Relaxed structures from a DFT study of a Ga vacancy near the interface of SiO2 on the polar faces of GaN

They can include metastable forms and reference structures, such as a clean host or a free molecule. Learned potentials proposed many of the starting structures, and made any amorphous part.

A periodic cell (Ga157H12N150O146Si66, charge -2, net moment 1 μB), relaxed in HSE06:
531
Lattice="11.0371 11.4701 0 -11.9201 11.4701 0 0.483 -0.349 25.1699" pbc="T T T"
N 2.301 8.873 0.425
N -3.017 7.231 0.506
N -9.174 8.871 0.455
N -3.459 18.7 0.513
N -6.88 11.134 0.623
N 4.594 11.139 0.593
N -2.096 4.208 0.695
N 3.227 5.754 0.71
N 0.118 6.502 0.714
N -6.065 8.034 0.7
N 5.413 8.037 0.681
N -2.537 15.676 0.706
N -5.669 16.372 0.746
N 5.807 16.376 0.739
N 2.781 17.227 0.724
N -0.324 17.971 0.73
N -0.768 9.589 0.823
N -3.756 10.371 0.849
N 7.723 10.379 0.84
N 1.448 11.955 0.841
N -1.206 21.058 0.831
N -1.162 1.214 0.906
N 1.013 3.492 0.85
N -10.026 11.952 0.865
N -1.608 12.683 0.912
N -4.72 13.416 0.909
N 6.757 13.423 0.884
N 0.567 14.963 0.858
N -7.805 14.213 0.972
N 3.668 14.217 0.958
Ga -7.403 9.37 1.237
Ga 4.074 9.373 1.213
Ga -3.464 5.457 1.263
Ga 1.882 7.085 1.259
Ga -1.22 7.761 1.256
Ga -4.277 8.568 1.336
Ga 7.199 8.573 1.328
Ga -10.45 10.112 1.339
Ga 1.03 10.112 1.315
Ga 3.278 12.377 1.349
Ga -3.905 16.928 1.272
Ga 1.437 18.554 1.28
Ga -1.665 19.232 1.267
Ga -2.502 2.457 1.435
Ga 2.767 4.018 1.438
Ga -0.354 4.763 1.364
Ga 5.001 6.228 1.37
Ga -5.157 11.605 1.403
Ga 6.317 11.611 1.377
Ga -8.197 12.378 1.371
Ga 2.321 15.488 1.444
Ga -0.799 16.233 1.38
Ga 4.557 17.694 1.378
Ga 0.565 1.73 1.506
Ga -2.022 10.912 1.499
Ga 9.457 10.913 1.494
Ga 0.123 13.196 1.504
Ga -2.942 13.927 1.45
Ga -6.037 14.679 1.534
Ga 5.438 14.679 1.518
N -3.42 5.522 3.248
N 1.896 7.069 3.229
N -1.229 7.8 3.238
N -7.388 9.343 3.231
N 4.089 9.343 3.195
N -1.668 19.273 3.244
N -0.331 4.748 3.315
N -6.493 6.282 3.314
N 4.989 6.279 3.302
N -4.289 8.562 3.282
N 7.192 8.559 3.265
N -10.456 10.095 3.293
N 1.019 10.095 3.268
N 6.31 11.62 3.321
N -8.237 12.387 3.343
N 3.235 12.386 3.316
N -0.775 16.22 3.331
N -3.856 16.988 3.25
N 1.455 18.543 3.254
N 0.585 1.706 3.419
N -2.526 2.465 3.378
N 2.769 4 3.365
N -2.063 10.87 3.416
N 9.422 10.872 3.409
N -5.166 11.615 3.357
N 0.141 13.173 3.419
N -2.967 13.933 3.396
N -6.048 14.684 3.441
N 5.428 14.689 3.425
N 2.324 15.476 3.371
Ga 3.215 5.798 3.937
Ga 0.123 6.549 3.901
Ga -2.971 7.285 3.938
Ga -6.064 8.074 3.932
Ga 5.414 8.081 3.92
Ga -9.131 8.838 3.944
Ga 2.351 8.838 3.922
Ga -0.735 9.565 3.947
Ga 4.546 11.101 3.949
Ga -0.326 18.023 3.918
Ga -3.414 18.756 3.945
Ga -1.191 1.196 4.022
Ga 1.003 3.502 4
Ga -2.104 4.266 3.96
Ga -5.163 5.021 3.979
Ga -3.84 10.339 3.983
Ga 7.632 10.341 3.961
Ga -6.933 11.105 3.975
Ga -10.008 11.876 3.972
Ga 1.473 11.869 3.963
Ga -1.631 12.663 4.032
Ga -4.727 13.398 4.026
Ga 6.749 13.393 4.002
Ga -7.832 14.181 4.015
Ga 3.646 14.171 3.995
Ga 0.557 14.968 4.006
Ga -2.548 15.736 3.979
Ga -5.599 16.494 3.978
Ga 2.772 17.27 3.954
Ga -1.184 21.035 3.961
N 1.005 3.49 5.926
N -2.107 4.274 5.904
N -5.174 5.03 5.92
N 3.228 5.786 5.869
N 0.125 6.544 5.864
N -2.975 7.301 5.895
N -6.052 8.076 5.899
N 5.426 8.08 5.867
N -9.126 8.848 5.901
N 2.345 8.842 5.857
N -0.738 9.578 5.891
N -3.843 10.346 5.932
N 7.633 10.356 5.886
N -6.931 11.115 5.934
N 4.553 11.117 5.884
N -10.019 11.883 5.917
N 1.457 11.872 5.906
N 6.737 13.415 5.927
N 3.644 14.189 5.932
N 0.557 14.956 5.934
N -2.546 15.732 5.925
N -5.603 16.493 5.913
N 2.785 17.269 5.895
N -0.315 18.023 5.882
N -3.406 18.759 5.885
N -1.176 21.05 5.908
N -1.188 1.196 5.957
N -1.632 12.652 5.972
N -4.739 13.411 5.958
N -7.832 14.195 5.961
Ga -2.54 2.478 6.529
Ga -0.328 4.758 6.527
Ga 4.995 6.321 6.521
Ga 1.914 7.064 6.494
Ga -1.206 7.812 6.533
Ga 9.392 10.848 6.538
Ga 3.226 12.375 6.541
Ga 5.423 14.708 6.548
Ga 2.324 15.489 6.536
Ga -0.773 16.237 6.535
Ga 1.453 18.531 6.527
Ga 0.594 1.701 6.565
Ga 2.758 4.031 6.564
Ga -3.425 5.533 6.589
Ga -6.493 6.296 6.574
Ga -4.288 8.57 6.576
Ga 7.184 8.576 6.604
Ga -7.366 9.334 6.582
Ga 4.116 9.334 6.612
Ga -10.461 10.111 6.566
Ga 1.025 10.09 6.56
Ga -2.06 10.84 6.558
Ga -5.16 11.625 6.581
Ga 6.314 11.616 6.553
Ga -8.265 12.397 6.564
Ga 0.157 13.155 6.565
Ga -2.971 13.941 6.559
Ga -6.05 14.723 6.577
Ga -3.864 17.01 6.604
Ga -1.664 19.283 6.567
N 4.937 6.039 8.432
N 1.918 7.057 8.414
N 0.614 1.7 8.518
N 2.721 4.034 8.502
N -0.339 4.737 8.464
N -3.448 5.536 8.549
N -6.485 6.298 8.534
N -1.225 7.812 8.481
N -4.283 8.576 8.538
N 7.306 8.608 8.456
N 4.001 9.433 8.475
N -10.441 10.131 8.531
N 0.969 10.111 8.516
N -2.059 10.832 8.504
N 9.433 10.879 8.47
N -5.153 11.628 8.532
N 6.329 11.642 8.493
N -8.268 12.407 8.511
N 3.208 12.43 8.476
N 0.167 13.155 8.523
N -2.979 13.93 8.487
N 8.479 13.961 8.45
N -6.052 14.718 8.525
N 5.415 14.729 8.489
N 2.305 15.522 8.464
N -0.771 16.223 8.473
N 1.477 18.536 8.462
N -1.626 19.287 8.526
N -7.351 9.336 8.554
N -3.867 16.988 8.566
Ga -1.214 1.211 9
Ga 0.161 6.544 8.994
Ga -1.643 12.647 9.049
Ga 3.621 14.224 9.04
Ga -2.106 4.247 9.119
Ga 2.35 8.831 9.094
Ga 7.638 10.307 9.134
Ga 4.549 11.114 9.071
Ga -6.931 11.159 9.124
Ga 6.724 13.425 9.115
Ga -7.856 14.237 9.074
Ga 0.566 14.972 9.111
Ga -2.53 15.706 9.148
Ga -0.287 18.009 9.061
Ga 1.887 20.294 9.146
Ga -1.181 21.09 9.124
Ga 0.978 3.488 9.183
Ga 3.189 5.816 9.21
Ga -2.967 7.302 9.2
Ga -6.016 8.046 9.212
Ga -0.736 9.559 9.203
Ga -3.809 10.357 9.182
Ga -10.006 11.901 9.22
Ga 1.501 11.853 9.159
Ga -4.738 13.431 9.158
Ga 5.827 16.473 9.238
Ga 2.78 17.271 9.176
Ga -3.489 18.811 9.175
Ga -5.605 16.482 9.3
N 0.232 6.528 10.858
N 9.794 12.706 10.876
N 3.566 14.24 10.922
N 2.386 8.807 11.031
N -1.625 12.643 10.956
N -7.907 14.262 10.959
N -0.285 18.019 10.975
N -2.12 4.237 11.052
N 3.256 5.784 11.122
N -9.112 8.825 11.094
N -3.736 10.377 11.122
N 7.742 10.38 11.087
N 4.556 11.143 11.05
N -6.945 11.172 11.096
N -4.764 13.423 11.108
N 6.692 13.442 11.066
N 0.524 14.95 11.084
N -2.532 15.655 11.072
N 2.772 17.27 11.097
N 0.908 3.454 11.199
N -2.967 7.287 11.181
N -6 8.068 11.233
N -0.668 9.481 11.211
N 1.523 11.872 11.245
N -3.411 18.77 11.184
N -1.114 21.078 11.155
Ga 4.21 9.264 11.305
N -9.978 11.912 11.286
N -5.655 16.442 11.297
N 5.773 16.446 11.255
Ga 0.118 13.13 11.448
Ga -1.62 19.265 11.41
Ga -7.352 9.365 11.464
Ga -0.368 4.863 11.593
Ga -1.113 7.613 11.648
N 5.497 8.054 11.624
Ga 9.501 10.961 11.636
Ga 8.478 13.918 11.649
Ga 0.435 1.604 11.679
Ga -1.929 10.871 11.73
Ga -5.118 11.631 11.721
Ga 6.351 11.618 11.656
Ga -8.157 12.55 11.727
Ga 3.348 12.497 11.673
Ga -2.961 13.874 11.723
Ga -6.167 14.613 11.733
Ga 5.287 14.593 11.708
Ga -0.788 16.264 11.662
Ga 2.729 4.034 11.798
Ga -3.455 5.466 11.769
Ga 1.923 7.04 11.762
Ga 2.303 15.483 11.754
Ga -3.836 16.94 11.786
Ga 1.436 18.495 11.818
Ga -4.208 8.635 11.895
Ga 7.239 8.647 11.935
Ga 1.131 10.016 11.883
Ga -10.385 10.075 11.905
Ga 4.948 6.311 12.046
Ga 4.459 17.752 11.96
O -0.848 6.056 13.053
O 10.494 11.809 13.158
O -7.012 13.524 13.206
O 4.417 13.525 13.186
H 2.684 3.928 13.327
H 1.676 6.945 13.273
O -1.199 11.425 13.337
H 2.267 15.395 13.28
H 1.275 18.444 13.331
O -5.379 11.211 13.433
O 6.276 11.397 13.422
O 8.568 13.559 13.423
O -0.837 16.778 13.392
O -2.972 13.37 13.465
O -3.51 16.751 13.537
O -3.275 5.272 13.558
O 1.495 9.719 13.633
O -4.092 8.928 13.697
O 7.617 9.083 13.687
O 0.959 21.181 13.653
O 4.293 17.823 13.79
O 4.766 6.157 13.887
Si -1.862 5.583 14.24
Si 9.406 12.461 14.24
Si -2.191 12.249 14.33
Si -2.123 16.79 14.338
Si -4.519 10.306 14.444
Si 7.13 10.449 14.39
O 8.493 11.265 14.832
Si -6.93 13.867 14.814
Si 4.458 13.882 14.788
O 3.202 8.038 14.932
Si -9.168 9.448 14.939
Si 2.392 9.438 14.922
O -5.751 14.991 14.924
O 5.559 15.093 14.884
O 2.684 19.522 14.948
O -1.285 4.295 15.003
O -8.052 10.632 14.976
O 3.527 10.605 14.974
O -3.216 11.147 14.955
Si 3.421 18.093 15.121
Si 3.94 6.62 15.178
O -1.904 6.832 15.27
O -8.364 14.418 15.315
O 2.996 14.361 15.296
O -2.037 15.526 15.329
O 2.291 16.917 15.306
O -2.133 18.129 15.292
O -0.826 1.713 15.438
O 2.774 5.503 15.466
O -1.336 12.981 15.505
O -5.537 10.122 15.708
O 6.114 10.269 15.664
O -6.548 12.605 15.736
O 4.921 12.661 15.728
O 1.013 3.497 15.757
O 0.451 14.899 15.76
Si 1.967 15.45 15.916
Si -0.557 3.22 15.953
Si 2.527 4 15.983
O -4.158 5.815 16.025
Si -6.847 11.032 15.984
Si 4.732 11.061 15.951
Si -1.086 14.478 16.074
O -4.442 17.175 16.053
Si -5.076 15.675 16.23
Si 6.307 15.751 16.159
O 1.495 9.493 16.264
O 1.026 20.974 16.3
Si -3.007 6.912 16.432
Si -3.27 18.269 16.422
O -6.756 6.693 16.542
O 4.82 6.759 16.584
O 8.272 8.375 16.636
O -3.346 8.481 16.686
O 7.458 14.746 16.672
O -1.021 9.814 16.86
O -4.059 14.615 16.892
O -1.446 21.326 16.903
O -6.283 15.868 17.299
O 5.183 15.852 17.326
O -1.142 3.318 17.48
Si 0.467 9.539 17.476
Si 8.996 9.55 17.492
Si -2.496 9.606 17.502
O -7.331 10.788 17.508
O 4.257 10.768 17.473
O 2.173 15.555 17.495
Si 0.027 21.035 17.53
O 2.709 3.985 17.569
O -1.564 14.521 17.647
O 8.038 10.84 17.687
O -2.402 6.406 17.847
O -3.397 10.926 17.756
Si 5.308 5.88 17.871
Si 4.802 17.34 17.86
O -2.735 17.827 17.89
Si -2.679 3.151 18.02
Si -3.106 14.534 18.2
O 0.51 8.13 18.302
O 0.071 19.626 18.348
O -10.56 10.776 18.528
O 0.885 10.753 18.488
O 6.652 6.346 18.7
O -4.903 6.373 18.694
O 8.11 13.211 18.754
Si 2.781 4.808 18.934
O 4.106 5.746 18.945
Si 2.278 16.287 18.906
O 3.606 17.221 18.936
O -2.128 9.121 19.01
O 9.341 9.119 19.023
Si -7.099 11.251 19.037
Si 4.418 11.253 19.003
Si 7.539 11.716 18.969
O -3.42 13.199 19.037
O -3.15 4.295 19.082
O 1.485 5.757 19.141
Si -3.366 5.906 19.05
Si -3.959 11.687 19.085
Si -3.736 17.366 19.08
O -5.548 11.633 19.19
O 5.955 11.706 19.168
O -3.503 15.764 19.191
O 0.996 17.234 19.187
O -7.942 12.611 19.306
O 3.528 12.588 19.251
Si 0.994 7.237 19.565
Si 0.543 18.726 19.609
O 2.403 15.068 19.937
O 2.865 3.63 20.019
O -7.517 10.016 20.021
O 3.985 10.018 19.989
Si 0.718 11.272 20.018
Si -10.745 11.288 20.06
O 2.269 7.974 20.228
O 1.644 1.344 20.324
Si 9.413 10.062 20.343
O 8.132 11.037 20.323
O 1.193 12.797 20.274
Si -8.81 13.54 20.318
Si 2.661 13.517 20.264
O 1.831 19.44 20.27
O -2.874 6.555 20.44
Si -2.057 10.025 20.356
O -3.385 10.933 20.407
O -0.828 11.068 20.424
O 10.663 11.077 20.435
O -3.303 18.063 20.465
O -0.237 7.028 20.626
O -0.68 18.562 20.677
Si 2.839 9.323 20.915
Si -8.649 9.322 20.957
O 1.614 10.371 21.009
O -9.871 10.374 21.057
Si -1.694 7.287 21.277
Si -2.145 18.811 21.306
O -1.932 8.877 21.465
O -2.424 20.4 21.477
O 3.509 13.633 21.631
O -7.965 13.643 21.687
O 4.903 11.511 22.342
O 3.226 8.911 22.443
O -6.561 11.513 22.361
O -8.246 8.916 22.481
O -1.834 6.724 22.814
Si -7.081 12.948 22.823
Si 4.383 12.952 22.788
O -2.261 18.228 22.836
O -5.741 8.971 23.425
O 5.727 8.969 23.401
O 4.934 4.496 23.498
O -0.412 4.606 23.541
O 1.118 7.663 23.518
O 5.591 13.732 23.54
O 4.485 15.973 23.504
O 0.681 19.132 23.543
O -1.673 2.246 23.611
O -3.115 4.406 23.631
O 2.34 5.064 23.556
O -5.876 13.726 23.579
O -2.128 13.72 23.62
O -3.551 15.892 23.64
O -0.854 16.078 23.551
O 1.895 16.537 23.568
O 1.135 1.191 23.747
O -4.498 6.583 23.664
O 6.982 6.58 23.657
O 0.678 12.667 23.736
O 4.285 6.926 23.802
O -3.139 8.654 23.816
Si 2.291 8.711 23.774
O 8.321 8.652 23.828
Ga -5.869 10.708 23.805
O -1.567 10.671 23.834
Ga 5.607 10.708 23.781
O 9.914 10.668 23.83
O -4.127 11.234 23.824
O 7.352 11.231 23.801
O 3.841 18.401 23.821
Si 1.853 20.178 23.807
Ga 0.773 5.909 23.929
Si -2.944 7.069 23.938
O -9.813 10.213 23.889
O 1.67 10.221 23.856
O 3.251 12.535 23.938
Ga 0.327 17.379 23.945
Si -3.389 18.539 23.949
Si -1.68 3.782 24.045
O -8.209 12.511 23.971
Ga -5.311 15.489 23.971
Ga 6.162 15.485 23.961
Ga -0.612 0.905 24.108
Si 3.788 5.399 24.088
Si -5.736 7.573 24.104
Si 5.743 7.574 24.087
Ga -1.064 12.38 24.111
Si -2.123 15.255 24.055
Si 3.342 16.874 24.101
Si 8.451 10.183 24.247
Si -3.028 10.181 24.254
Si -9.595 11.758 24.281
Si 1.875 11.766 24.257
H 1.505 3.085 24.999
H -0.345 9.361 24.979
H 7.216 13.04 25.031
H 1.057 14.562 25.007
H -0.772 20.827 24.986
H -4.264 13.031 25.055
H -7.24 13.877 25.129
H 4.219 13.888 25.113
